Relaxed structures from a DFT study of these cases:
- the reaction Sn(C2H5)2* + F* + C2H6(g) → Sn(C2H5)3* + HF(g) at a top Sn atom (originally bonded to 5 O and 1 F) on fluorinated rutile SnO2(110), with 9.3 F per nm²
- the reaction Sn(C2H5)3* + F* → Sn vacancy + SnF(C2H5)3(g) at a top Sn atom (originally bonded to 5 O and 1 F) on fluorinated rutile SnO2(110), with 9.3 F per nm²
- the reaction Sn* + 4 F* → Sn vacancy + SnF4(g) at a top Sn atom (originally bonded to 5 O and 1 F) on fluorinated rutile SnO2(110), with 9.3 F per nm²
- the reaction Sn* + 4 F* + 3 C2H6(g) → Sn vacancy + SnF(C2H5)3(g) + 3 HF(g) at a top Sn atom (originally bonded to 5 O and 1 F) on fluorinated rutile SnO2(110), with 9.3 F per nm²
- the reaction Sn(C2H5)2* + F* + Zn(C2H5)2(g) → Sn(C2H5)3* + ZnF(C2H5)(g) at a top Sn atom (originally bonded to 5 O and 1 F) on fluorinated rutile SnO2(110), with 9.3 F per nm²
- the reaction Sn* + 4 F* + 3 Zn(C2H5)2(g) → Sn vacancy + SnF(C2H5)3(g) + 3 ZnF(C2H5)(g) at a top Sn atom (originally bonded to 5 O and 1 F) on fluorinated rutile SnO2(110), with 9.3 F per nm²
- a top Sn atom (originally bonded to 5 O and 1 F) carrying 2 C2H5 (the surface has 2 F fewer) on fluorinated rutile SnO2(110), with 9.3 F per nm²
- a top Sn atom (originally bonded to 5 O and 1 F) carrying 3 C2H5 (the surface has 3 F fewer) on fluorinated rutile SnO2(110), with 9.3 F per nm²

They can include metastable forms and reference structures, such as a clean host or a free molecule. Learned potentials proposed many of the starting structures, and made any amorphous part.

A slab (C6F21H15O84Sn48), relaxed in r2SCAN+rVV10 with the first 78 atoms held:
174
Lattice="11.7086 0 0 4.0184 10.9974 0 0 0 35" pbc="T T F"
F 2.622 1.834 6.001
F 5.241 3.667 6.001
F 7.865 5.499 6.001
F 10.487 7.33 6.001
F 13.108 9.16 6
F 4.019 10.996 6
F 7.162 0.92 6.77
F 9.783 2.751 6.77
F 12.404 4.586 6.769
F 3.317 6.419 6.77
F 5.939 8.251 6.77
F 8.559 10.085 6.769
Sn 11.705 0.003 7.896
Sn 2.618 1.837 7.897
Sn 5.239 3.67 7.898
Sn 7.86 5.502 7.898
Sn 10.481 7.336 7.897
Sn 13.102 9.168 7.897
O 9.626 0.187 8.003
O 4.697 1.655 8.011
O 12.247 2.02 8.004
O 7.318 3.487 8.01
O 3.159 3.853 8.006
O 9.939 5.321 8.011
O 5.781 5.686 8.006
O 12.56 7.154 8.012
O 8.402 7.519 8.005
O 3.473 8.987 8.01
O 11.023 9.352 8.005
O 6.094 10.82 8.011
Sn 5.851 0.004 8.1
Sn 8.472 1.837 8.101
Sn 11.093 3.67 8.098
Sn 13.714 5.503 8.1
Sn 4.627 7.336 8.1
Sn 7.248 9.169 8.099
O 7.161 0.921 9.353
O 9.782 2.755 9.352
O 12.402 4.587 9.352
O 3.316 6.42 9.352
O 5.937 8.254 9.352
O 8.558 10.087 9.352
O 11.704 0.006 9.982
O 2.617 1.838 9.983
O 5.239 3.671 9.983
O 7.86 5.503 9.983
O 10.481 7.336 9.983
O 13.102 9.17 9.983
Sn 1.308 0.92 11.277
Sn 3.929 2.753 11.277
Sn 6.55 4.586 11.278
Sn 9.171 6.419 11.278
Sn 11.792 8.252 11.277
Sn 14.413 10.085 11.277
O 9.217 0.772 11.363
Sn 7.162 0.921 11.416
O 5.106 1.071 11.364
O 11.839 2.604 11.364
Sn 9.783 2.753 11.415
O 7.727 2.903 11.363
O 2.751 4.437 11.364
Sn 12.404 4.586 11.414
O 10.348 4.736 11.364
O 5.373 6.27 11.362
Sn 3.317 6.42 11.415
O 12.969 6.569 11.362
O 7.994 8.103 11.363
Sn 5.938 8.252 11.415
O 3.882 8.402 11.363
O 10.614 9.936 11.362
Sn 8.559 10.085 11.415
O 6.503 10.235 11.362
O 11.706 0.004 12.594
O 2.618 1.837 12.595
O 5.239 3.671 12.595
O 7.86 5.504 12.595
O 10.482 7.336 12.595
O 13.102 9.169 12.594
O 7.159 0.929 13.393
O 9.762 2.751 13.45
O 12.402 4.599 13.457
O 3.307 6.427 13.464
O 5.929 8.256 13.458
O 8.571 10.102 13.456
Sn 2.611 1.85 14.638
Sn 7.849 5.513 14.636
Sn 10.483 7.339 14.632
Sn 4.019 10.995 14.635
O 9.668 0.146 14.677
O 4.651 1.697 14.693
O 12.265 1.986 14.686
O 7.292 3.544 14.691
Sn 5.242 3.665 14.659
Sn 11.083 3.667 14.736
O 3.181 3.831 14.706
O 9.912 5.361 14.718
O 5.791 5.658 14.702
O 12.539 7.189 14.735
O 8.427 7.493 14.684
O 3.443 9.012 14.724
Sn 7.257 9.176 14.739
Sn 13.093 9.183 14.653
O 11.047 9.303 14.668
O 6.079 10.856 14.703
Sn 5.896 0.043 14.758
Sn 8.425 1.806 14.763
Sn 13.711 5.503 14.789
Sn 4.623 7.337 14.784
O 7.167 0.907 16.007
O 9.767 2.731 16.009
O 8.611 10.075 16.031
O 12.382 4.565 16.075
O 3.316 6.416 16.087
O 5.959 8.265 16.072
O 0.014 0.001 16.709
O 2.592 1.856 16.719
O 5.251 3.651 16.749
O 7.829 5.56 16.71
O 10.453 7.387 16.726
O 13.046 9.229 16.756
Sn 1.293 0.935 17.968
Sn 3.937 2.72 18.003
Sn 9.67 2.681 18.005
Sn 6.567 4.583 18.004
Sn 9.158 6.417 17.959
Sn 11.786 8.237 17.988
Sn 14.41 10.131 17.996
Sn 8.596 10.164 18.023
O 11.774 2.562 18.135
O 2.756 4.391 18.088
O 10.283 4.71 18.088
O 5.395 6.252 18.086
O 12.934 6.582 18.058
O 8.048 8.152 18.125
Sn 5.939 8.271 18.149
O 3.849 8.445 18.063
O 6.521 10.282 18.099
Sn 12.372 4.559 18.16
Sn 3.313 6.41 18.163
O 9.432 0.778 18.44
O 4.906 1.055 18.415
O 7.81 3.135 18.408
O 10.506 9.681 18.651
F 2.465 1.917 19.344
F 5.193 3.728 19.337
F 7.819 5.716 19.34
F 10.52 7.127 19.329
F 13.122 9.117 19.337
F 4.182 10.903 19.341
H 7.313 1.576 19.859
F 12.321 4.584 20.077
F 3.272 6.462 20.073
F 5.979 8.298 20.071
H 7.97 9.379 20.392
H 4.009 0.131 20.72
Sn 10.594 10.204 20.752
C 7.375 1.182 20.873
C 8.439 10.158 21.009
H 8.429 1.109 21.146
H 11.846 7.812 21.203
H 5.521 2.086 21.588
H 6.95 3.07 21.842
H 13.613 9.516 21.826
C 6.579 2.042 21.854
C 11.614 8.653 21.856
C 12.866 9.183 22.548
C 8.063 9.836 22.462
H 10.88 8.289 22.58
H 6.977 9.817 22.57
H 8.438 8.858 22.767
H 6.653 1.683 22.883
H 13.328 8.397 23.149
H 12.647 10.021 23.213
H 8.458 10.583 23.154

A slab (C6F21H15O84Sn48), relaxed in r2SCAN+rVV10 with the first 78 atoms held:
174
Lattice="11.7086 0 0 4.0184 10.9974 0 0 0 35" pbc="T T F"
F 2.622 1.834 6.001
F 5.241 3.667 6.001
F 7.865 5.499 6.001
F 10.487 7.33 6.001
F 13.108 9.16 6
F 4.019 10.996 6
F 7.162 0.92 6.77
F 9.783 2.751 6.77
F 12.404 4.586 6.769
F 3.317 6.419 6.77
F 5.939 8.251 6.77
F 8.559 10.085 6.769
Sn 11.705 0.003 7.896
Sn 2.618 1.837 7.897
Sn 5.239 3.67 7.898
Sn 7.86 5.502 7.898
Sn 10.481 7.336 7.897
Sn 13.102 9.168 7.897
O 9.626 0.187 8.003
O 4.697 1.655 8.011
O 12.247 2.02 8.004
O 7.318 3.487 8.01
O 3.159 3.853 8.006
O 9.939 5.321 8.011
O 5.781 5.686 8.006
O 12.56 7.154 8.012
O 8.402 7.519 8.005
O 3.473 8.987 8.01
O 11.023 9.352 8.005
O 6.094 10.82 8.011
Sn 5.851 0.004 8.1
Sn 8.472 1.837 8.101
Sn 11.093 3.67 8.098
Sn 13.714 5.503 8.1
Sn 4.627 7.336 8.1
Sn 7.248 9.169 8.099
O 7.161 0.921 9.353
O 9.782 2.755 9.352
O 12.402 4.587 9.352
O 3.316 6.42 9.352
O 5.937 8.254 9.352
O 8.558 10.087 9.352
O 11.704 0.006 9.982
O 2.617 1.838 9.983
O 5.239 3.671 9.983
O 7.86 5.503 9.983
O 10.481 7.336 9.983
O 13.102 9.17 9.983
Sn 1.308 0.92 11.277
Sn 3.929 2.753 11.277
Sn 6.55 4.586 11.278
Sn 9.171 6.419 11.278
Sn 11.792 8.252 11.277
Sn 14.413 10.085 11.277
O 9.217 0.772 11.363
Sn 7.162 0.921 11.416
O 5.106 1.071 11.364
O 11.839 2.604 11.364
Sn 9.783 2.753 11.415
O 7.727 2.903 11.363
O 2.751 4.437 11.364
Sn 12.404 4.586 11.414
O 10.348 4.736 11.364
O 5.373 6.27 11.362
Sn 3.317 6.42 11.415
O 12.969 6.569 11.362
O 7.994 8.103 11.363
Sn 5.938 8.252 11.415
O 3.882 8.402 11.363
O 10.614 9.936 11.362
Sn 8.559 10.085 11.415
O 6.503 10.235 11.362
O 11.706 0.004 12.594
O 2.618 1.837 12.595
O 5.239 3.671 12.595
O 7.86 5.504 12.595
O 10.482 7.336 12.595
O 13.102 9.169 12.594
O 7.159 0.927 13.393
O 9.763 2.75 13.449
O 12.403 4.598 13.457
O 3.307 6.426 13.464
O 5.93 8.255 13.458
O 8.572 10.101 13.456
Sn 2.612 1.85 14.638
Sn 7.849 5.511 14.638
Sn 10.483 7.339 14.632
Sn 4.02 10.995 14.633
O 9.668 0.146 14.678
O 4.652 1.696 14.692
O 12.266 1.986 14.689
O 7.292 3.543 14.691
Sn 5.243 3.664 14.661
Sn 11.083 3.668 14.735
O 3.182 3.83 14.707
O 9.912 5.361 14.717
O 5.792 5.657 14.704
O 12.539 7.187 14.735
O 8.427 7.492 14.688
O 3.444 9.011 14.724
Sn 7.257 9.176 14.741
Sn 13.093 9.182 14.651
O 11.046 9.302 14.669
O 6.08 10.855 14.701
Sn 5.896 0.042 14.758
Sn 8.425 1.805 14.763
Sn 13.711 5.503 14.789
Sn 4.624 7.336 14.783
O 7.165 0.908 16.008
O 9.764 2.737 16.007
O 8.611 10.077 16.035
O 12.382 4.566 16.075
O 3.317 6.414 16.086
O 5.961 8.263 16.071
O 2.597 1.854 16.719
O 7.829 5.554 16.713
O 10.453 7.385 16.725
O 4.035 10.996 16.704
O 5.254 3.645 16.754
O 13.046 9.225 16.752
Sn 1.29 0.937 17.963
Sn 3.938 2.718 18.009
Sn 9.671 2.685 18.002
Sn 6.569 4.577 18.013
Sn 9.156 6.419 17.959
Sn 11.789 8.235 17.986
Sn 14.411 10.13 17.987
Sn 8.593 10.166 18.029
O 11.773 2.564 18.131
O 2.756 4.39 18.087
O 10.283 4.712 18.088
O 5.397 6.248 18.088
O 12.936 6.583 18.062
O 8.046 8.152 18.132
Sn 5.938 8.269 18.148
O 3.849 8.443 18.058
O 6.515 10.282 18.092
Sn 12.372 4.56 18.161
Sn 3.316 6.407 18.162
O 9.427 0.778 18.407
O 4.896 1.052 18.443
O 7.813 3.133 18.424
O 10.502 9.669 18.65
F 2.45 1.925 19.34
F 5.191 3.725 19.344
F 7.823 5.717 19.344
F 10.524 7.123 19.33
F 13.124 9.131 19.333
F 4.173 10.909 19.336
H 7.351 1.466 19.831
F 12.314 4.587 20.078
F 3.273 6.456 20.072
F 5.963 8.313 20.068
H 7.738 9.918 20.242
Sn 10.555 10.142 20.755
C 7.327 1.125 20.866
H 9.44 0.623 21.053
H 12.12 7.93 21.131
C 8.408 10.063 21.101
H 4.081 1.214 21.298
H 6.567 1.722 21.377
C 8.686 1.239 21.546
H 9.04 2.276 21.516
H 8.243 9.14 21.664
C 11.533 8.534 21.821
C 3.93 0.3 21.874
H 9.849 7.16 21.942
H 2.867 0.231 22.114
H 12.252 9.028 22.48
H 8.652 0.949 22.598
C 10.552 7.668 22.604
H 4.475 0.409 22.815
H 11.092 6.897 23.158
H 9.972 8.246 23.327

A slab (C6F21H15O84Sn48), relaxed in r2SCAN+rVV10 with the first 78 atoms held:
174
Lattice="11.7086 0 0 4.0184 10.9974 0 0 0 35" pbc="T T F"
F 2.622 1.834 6.001
F 5.241 3.667 6.001
F 7.865 5.499 6.001
F 10.487 7.33 6.001
F 13.108 9.16 6
F 4.019 10.996 6
F 7.162 0.92 6.77
F 9.783 2.751 6.77
F 12.404 4.586 6.769
F 3.317 6.419 6.77
F 5.939 8.251 6.77
F 8.559 10.085 6.769
Sn 11.705 0.003 7.896
Sn 2.618 1.837 7.897
Sn 5.239 3.67 7.898
Sn 7.86 5.502 7.898
Sn 10.481 7.336 7.897
Sn 13.102 9.168 7.897
O 9.626 0.187 8.003
O 4.697 1.655 8.011
O 12.247 2.02 8.004
O 7.318 3.487 8.01
O 3.159 3.853 8.006
O 9.939 5.321 8.011
O 5.781 5.686 8.006
O 12.56 7.154 8.012
O 8.402 7.519 8.005
O 3.473 8.987 8.01
O 11.023 9.352 8.005
O 6.094 10.82 8.011
Sn 5.851 0.004 8.1
Sn 8.472 1.837 8.101
Sn 11.093 3.67 8.098
Sn 13.714 5.503 8.1
Sn 4.627 7.336 8.1
Sn 7.248 9.169 8.099
O 7.161 0.921 9.353
O 9.782 2.755 9.352
O 12.402 4.587 9.352
O 3.316 6.42 9.352
O 5.937 8.254 9.352
O 8.558 10.087 9.352
O 11.704 0.006 9.982
O 2.617 1.838 9.983
O 5.239 3.671 9.983
O 7.86 5.503 9.983
O 10.481 7.336 9.983
O 13.102 9.17 9.983
Sn 1.308 0.92 11.277
Sn 3.929 2.753 11.277
Sn 6.55 4.586 11.278
Sn 9.171 6.419 11.278
Sn 11.792 8.252 11.277
Sn 14.413 10.085 11.277
O 9.217 0.772 11.363
Sn 7.162 0.921 11.416
O 5.106 1.071 11.364
O 11.839 2.604 11.364
Sn 9.783 2.753 11.415
O 7.727 2.903 11.363
O 2.751 4.437 11.364
Sn 12.404 4.586 11.414
O 10.348 4.736 11.364
O 5.373 6.27 11.362
Sn 3.317 6.42 11.415
O 12.969 6.569 11.362
O 7.994 8.103 11.363
Sn 5.938 8.252 11.415
O 3.882 8.402 11.363
O 10.614 9.936 11.362
Sn 8.559 10.085 11.415
O 6.503 10.235 11.362
O 11.706 0.004 12.594
O 2.618 1.837 12.595
O 5.239 3.671 12.595
O 7.86 5.504 12.595
O 10.482 7.336 12.595
O 13.102 9.169 12.594
O 7.149 0.908 13.404
O 9.745 2.723 13.44
O 12.411 4.589 13.433
O 3.341 6.434 13.457
O 5.947 8.256 13.466
O 8.579 10.097 13.464
Sn 2.612 1.846 14.637
Sn 7.853 5.511 14.642
Sn 10.489 7.324 14.636
Sn 4.02 10.992 14.641
O 9.669 0.145 14.691
O 4.649 1.702 14.709
O 12.259 1.988 14.673
O 7.294 3.543 14.686
Sn 5.247 3.662 14.66
Sn 11.067 3.651 14.67
O 3.181 3.834 14.698
O 9.913 5.339 14.664
Sn 2.026 5.515 14.726
O 5.797 5.657 14.72
O 12.552 7.177 14.692
O 8.435 7.484 14.715
O 3.454 9.01 14.711
Sn 13.1 9.176 14.658
O 11.052 9.288 14.715
O 6.072 10.861 14.709
Sn 5.889 0.028 14.81
Sn 8.416 1.798 14.766
Sn 4.641 7.345 14.799
Sn 7.27 9.184 14.77
O 7.168 0.935 16.024
O 9.779 2.755 16.017
O 12.377 4.567 15.979
O 3.299 6.407 16.093
O 5.955 8.268 16.084
O 8.568 10.11 16.064
O 11.71 0.023 16.725
O 2.541 1.912 16.717
O 7.885 5.492 16.725
O 10.535 7.213 16.711
O 13.13 9.142 16.746
O 5.234 3.682 16.754
Sn 1.319 0.905 17.978
Sn 3.934 2.718 17.993
Sn 9.662 2.67 18.012
Sn 6.575 4.576 18.018
Sn 12.371 4.561 17.955
Sn 9.164 6.434 17.978
Sn 11.766 8.261 17.979
Sn 14.411 10.108 18.015
O 2.702 4.386 18.147
O 5.403 6.247 18.085
O 12.908 6.533 18.15
O 8.048 8.12 18.075
O 3.872 8.435 18.09
Sn 8.668 10.153 18.125
O 6.54 10.278 18.096
O 11.806 2.604 18.228
O 10.342 4.706 18.239
Sn 3.327 6.424 18.17
Sn 5.976 8.277 18.17
O 10.588 9.749 18.29
O 9.459 0.777 18.444
O 4.887 1.095 18.41
O 7.822 3.136 18.465
F 5.165 3.758 19.341
F 10.508 7.169 19.345
F 13.154 9.068 19.333
F 2.443 1.933 19.354
F 7.834 5.702 19.354
F 4.182 10.913 19.355
H 7.184 0.633 19.788
F 3.252 6.365 20.084
F 5.962 8.275 20.087
F 8.526 9.975 20.198
C 7.141 0.992 20.818
H 6.986 2.071 20.766
H 9.28 1.068 21.132
H 6.252 10.896 21.198
H 3.539 2.113 21.495
C 8.397 0.625 21.602
H 9.472 7.869 21.648
H 12.582 10.543 21.62
Sn 5.375 0.147 21.686
H 11.138 8.425 21.718
C 2.371 0.392 22.161
C 3.618 1.275 22.186
C 10.243 8.248 22.319
H 1.474 0.981 22.365
H 8.366 0.974 22.637
H 6.44 10.599 22.913
H 10.483 7.456 23.034
C 9.779 9.512 23.038
H 3.791 1.694 23.182
H 8.868 9.329 23.612
H 10.537 9.867 23.742

A slab (C6F21H15O84Sn48), relaxed in r2SCAN+rVV10 with the first 78 atoms held:
174
Lattice="11.7086 0 0 4.0184 10.9974 0 0 0 35" pbc="T T F"
F 2.622 1.834 6.001
F 5.241 3.667 6.001
F 7.865 5.499 6.001
F 10.487 7.33 6.001
F 13.108 9.16 6
F 4.019 10.996 6
F 7.162 0.92 6.77
F 9.783 2.751 6.77
F 12.404 4.586 6.769
F 3.317 6.419 6.77
F 5.939 8.251 6.77
F 8.559 10.085 6.769
Sn 11.705 0.003 7.896
Sn 2.618 1.837 7.897
Sn 5.239 3.67 7.898
Sn 7.86 5.502 7.898
Sn 10.481 7.336 7.897
Sn 13.102 9.168 7.897
O 9.626 0.187 8.003
O 4.697 1.655 8.011
O 12.247 2.02 8.004
O 7.318 3.487 8.01
O 3.159 3.853 8.006
O 9.939 5.321 8.011
O 5.781 5.686 8.006
O 12.56 7.154 8.012
O 8.402 7.519 8.005
O 3.473 8.987 8.01
O 11.023 9.352 8.005
O 6.094 10.82 8.011
Sn 5.851 0.004 8.1
Sn 8.472 1.837 8.101
Sn 11.093 3.67 8.098
Sn 13.714 5.503 8.1
Sn 4.627 7.336 8.1
Sn 7.248 9.169 8.099
O 7.161 0.921 9.353
O 9.782 2.755 9.352
O 12.402 4.587 9.352
O 3.316 6.42 9.352
O 5.937 8.254 9.352
O 8.558 10.087 9.352
O 11.704 0.006 9.982
O 2.617 1.838 9.983
O 5.239 3.671 9.983
O 7.86 5.503 9.983
O 10.481 7.336 9.983
O 13.102 9.17 9.983
Sn 1.308 0.92 11.277
Sn 3.929 2.753 11.277
Sn 6.55 4.586 11.278
Sn 9.171 6.419 11.278
Sn 11.792 8.252 11.277
Sn 14.413 10.085 11.277
O 9.217 0.772 11.363
Sn 7.162 0.921 11.416
O 5.106 1.071 11.364
O 11.839 2.604 11.364
Sn 9.783 2.753 11.415
O 7.727 2.903 11.363
O 2.751 4.437 11.364
Sn 12.404 4.586 11.414
O 10.348 4.736 11.364
O 5.373 6.27 11.362
Sn 3.317 6.42 11.415
O 12.969 6.569 11.362
O 7.994 8.103 11.363
Sn 5.938 8.252 11.415
O 3.882 8.402 11.363
O 10.614 9.936 11.362
Sn 8.559 10.085 11.415
O 6.503 10.235 11.362
O 11.706 0.004 12.594
O 2.618 1.837 12.595
O 5.239 3.671 12.595
O 7.86 5.504 12.595
O 10.482 7.336 12.595
O 13.102 9.169 12.594
O 7.131 0.923 13.406
O 9.755 2.76 13.446
O 5.942 8.277 13.437
O 12.398 4.603 13.461
O 3.283 6.418 13.455
O 8.591 10.127 13.47
Sn 2.602 1.856 14.638
Sn 7.848 5.513 14.636
Sn 10.48 7.344 14.64
Sn 4.018 10.995 14.631
O 9.67 0.146 14.66
O 4.644 1.706 14.731
Sn 8.421 1.804 14.744
O 12.254 1.985 14.664
O 7.29 3.548 14.697
Sn 5.242 3.672 14.656
Sn 11.076 3.666 14.738
O 3.178 3.839 14.702
O 9.909 5.363 14.73
O 5.791 5.667 14.664
O 12.538 7.189 14.744
Sn 4.615 7.333 14.709
O 8.426 7.492 14.673
O 3.445 9.01 14.713
Sn 7.291 9.199 14.727
Sn 13.089 9.187 14.654
O 11.045 9.306 14.686
O 6.08 10.857 14.712
Sn 5.886 0.046 14.843
Sn 13.702 5.503 14.806
O 7.206 0.912 16.028
O 9.763 2.72 16.009
O 5.962 8.243 15.973
O 12.375 4.558 16.079
O 3.343 6.432 16.084
O 8.612 10.03 16.113
O 11.702 0.003 16.707
O 2.518 1.901 16.705
O 5.228 3.751 16.737
O 7.809 5.569 16.717
O 10.431 7.395 16.737
O 13.072 9.215 16.751
Sn 1.276 0.936 17.97
Sn 3.915 2.75 17.953
Sn 9.648 2.663 18.007
Sn 6.576 4.573 18.022
Sn 9.153 6.406 17.973
O 12.932 6.581 18.032
Sn 11.779 8.249 17.998
Sn 5.965 8.279 17.951
Sn 14.405 10.137 18.002
O 4.937 1.122 18.13
O 2.743 4.414 18.091
O 10.265 4.695 18.079
O 3.923 8.462 18.104
O 6.464 10.243 18.078
O 11.754 2.559 18.159
Sn 12.352 4.561 18.162
O 5.429 6.309 18.172
Sn 3.307 6.423 18.158
O 7.99 8.108 18.179
Sn 8.624 10.186 18.197
O 7.793 3.11 18.433
O 9.415 0.766 18.472
O 10.593 9.689 18.742
F 2.486 1.893 19.315
F 5.16 3.781 19.315
F 10.531 7.09 19.321
F 13.239 8.99 19.291
F 7.83 5.681 19.366
F 4.166 10.908 19.353
H 6.268 1.633 19.977
F 12.317 4.614 20.077
F 3.317 6.509 20.07
F 8.285 10.116 20.122
Sn 10.855 10.234 20.943
C 6.28 1.308 21.016
H 13.509 10.943 21.045
H 4.124 1.216 21.262
H 9.21 8.136 21.253
H 7.149 1.78 21.483
H 13.359 9.282 21.639
C 4.991 1.658 21.749
H 11.494 7.069 21.661
C 12.911 10.273 21.665
H 4.85 2.742 21.774
C 9.926 8.563 21.952
C 10.921 7.53 22.467
H 4.999 1.309 22.784
H 9.34 9.007 22.763
H 10.401 6.723 22.99
H 8.37 0.804 23.149
C 12.806 10.793 23.1
H 11.637 7.96 23.17
H 13.791 10.832 23.573
H 12.18 10.151 23.727

A slab (C6F21H15O84Sn48), relaxed in r2SCAN+rVV10 with the first 78 atoms held:
174
Lattice="11.7086 0 0 4.0184 10.9974 0 0 0 35" pbc="T T F"
F 2.622 1.834 6.001
F 5.241 3.667 6.001
F 7.865 5.499 6.001
F 10.487 7.33 6.001
F 13.108 9.16 6
F 4.019 10.996 6
F 7.162 0.92 6.77
F 9.783 2.751 6.77
F 12.404 4.586 6.769
F 3.317 6.419 6.77
F 5.939 8.251 6.77
F 8.559 10.085 6.769
Sn 11.705 0.003 7.896
Sn 2.618 1.837 7.897
Sn 5.239 3.67 7.898
Sn 7.86 5.502 7.898
Sn 10.481 7.336 7.897
Sn 13.102 9.168 7.897
O 9.626 0.187 8.003
O 4.697 1.655 8.011
O 12.247 2.02 8.004
O 7.318 3.487 8.01
O 3.159 3.853 8.006
O 9.939 5.321 8.011
O 5.781 5.686 8.006
O 12.56 7.154 8.012
O 8.402 7.519 8.005
O 3.473 8.987 8.01
O 11.023 9.352 8.005
O 6.094 10.82 8.011
Sn 5.851 0.004 8.1
Sn 8.472 1.837 8.101
Sn 11.093 3.67 8.098
Sn 13.714 5.503 8.1
Sn 4.627 7.336 8.1
Sn 7.248 9.169 8.099
O 7.161 0.921 9.353
O 9.782 2.755 9.352
O 12.402 4.587 9.352
O 3.316 6.42 9.352
O 5.937 8.254 9.352
O 8.558 10.087 9.352
O 11.704 0.006 9.982
O 2.617 1.838 9.983
O 5.239 3.671 9.983
O 7.86 5.503 9.983
O 10.481 7.336 9.983
O 13.102 9.17 9.983
Sn 1.308 0.92 11.277
Sn 3.929 2.753 11.277
Sn 6.55 4.586 11.278
Sn 9.171 6.419 11.278
Sn 11.792 8.252 11.277
Sn 14.413 10.085 11.277
O 9.217 0.772 11.363
Sn 7.162 0.921 11.416
O 5.106 1.071 11.364
O 11.839 2.604 11.364
Sn 9.783 2.753 11.415
O 7.727 2.903 11.363
O 2.751 4.437 11.364
Sn 12.404 4.586 11.414
O 10.348 4.736 11.364
O 5.373 6.27 11.362
Sn 3.317 6.42 11.415
O 12.969 6.569 11.362
O 7.994 8.103 11.363
Sn 5.938 8.252 11.415
O 3.882 8.402 11.363
O 10.614 9.936 11.362
Sn 8.559 10.085 11.415
O 6.503 10.235 11.362
O 11.706 0.004 12.594
O 2.618 1.837 12.595
O 5.239 3.671 12.595
O 7.86 5.504 12.595
O 10.482 7.336 12.595
O 13.102 9.169 12.594
O 7.148 0.905 13.406
O 9.761 2.745 13.446
O 5.949 8.252 13.433
O 12.408 4.592 13.461
O 3.292 6.404 13.454
O 8.605 10.112 13.464
Sn 2.613 1.843 14.632
Sn 7.848 5.511 14.636
Sn 10.487 7.325 14.642
Sn 0.008 0.002 14.653
O 9.679 0.147 14.693
O 4.655 1.695 14.706
Sn 8.425 1.804 14.748
O 12.266 1.987 14.682
O 7.289 3.545 14.692
Sn 5.245 3.657 14.652
Sn 11.079 3.661 14.732
O 3.182 3.833 14.728
O 9.904 5.346 14.694
O 5.786 5.654 14.694
O 12.548 7.184 14.721
Sn 4.613 7.327 14.705
O 8.427 7.49 14.689
O 3.463 9.013 14.693
Sn 7.285 9.194 14.706
Sn 13.105 9.181 14.657
O 11.054 9.292 14.72
O 6.081 10.851 14.679
Sn 5.899 0.03 14.839
Sn 13.704 5.501 14.806
O 7.185 0.944 16.024
O 9.765 2.732 16.013
O 5.958 8.241 15.968
O 12.363 4.573 16.079
O 3.334 6.45 16.085
O 8.551 10.077 16.088
O 0.065 0 16.749
O 2.581 1.849 16.696
O 7.821 5.539 16.718
O 10.47 7.278 16.718
O 13.16 9.172 16.741
O 5.228 3.684 16.756
Sn 5.957 8.25 17.94
F 4.967 1.1 18.005
Sn 9.663 2.658 18.012
Sn 3.84 2.819 17.953
Sn 6.582 4.554 18.018
Sn 9.17 6.376 17.978
Sn 11.777 8.281 17.97
Sn 14.421 10.152 18.014
Sn 1.35 0.941 18.054
O 2.712 4.48 18.054
O 10.265 4.678 18.132
O 12.917 6.61 18.072
Sn 8.666 10.028 18.15
O 6.517 10.195 18.104
O 11.79 2.567 18.164
Sn 12.339 4.582 18.157
O 5.417 6.279 18.156
Sn 3.283 6.464 18.161
O 7.973 8.039 18.183
O 3.933 8.463 18.154
O 10.596 9.78 18.241
O 7.792 3.088 18.428
O 9.443 0.779 18.475
O 2.693 1.851 19.328
F 5.148 3.708 19.312
F 10.478 7.188 19.322
F 13.195 9.084 19.312
F 7.824 5.649 19.367
F 4.189 10.902 19.388
F 12.328 4.623 20.076
F 3.355 6.439 20.078
F 8.411 10.263 20.054
H 5.785 1.517 20.433
H 6.009 10.311 21.018
Sn 3.257 1.631 21.388
H 2.527 4.224 21.399
C 5.412 1.563 21.456
H 5.753 3.692 21.787
H 5.656 0.6 21.909
C 6.151 10.88 21.937
H 12.091 3.011 22.049
C 6.022 2.729 22.225
H 7.114 2.66 22.223
C 2.503 3.48 22.198
H 1.148 0.2 22.287
H 7.853 9.707 22.611
C 12.812 3.354 22.792
H 3.231 3.795 22.951
C 6.883 10.041 22.983
H 12.457 4.323 23.151
H 6.302 9.152 23.241
H 5.702 2.746 23.27
H 1.078 2.659 23.635
H 7.051 10.594 23.91
